Computed values

Compound, Symmetry, Method, Remark, Heat of formation [eV atom⁻¹]
V6AlSn, P3, r²SCAN+D3(BJ)-ATM, -, -0.15
SnHgBeSe4, I-4, PBEsol+D3(BJ), -, -0.37
Pt2ZrSSe5, P3m1, LDA, doubtful: it includes the strain energy of another functional's geometry, -0.72
In2Ga4AlAs7, R3m, PBEsol, -, -0.27
PbHg3Te4, P-43m, PBEsol, -, -0.08
IrInF6, R-3, HSE06, -, -2.08
In2PdNi, Pmm2, SevenNet-0 (machine-learned potential), -, -0.31
SnAl2ZnN4, Pm, PBEsol, -, -0.69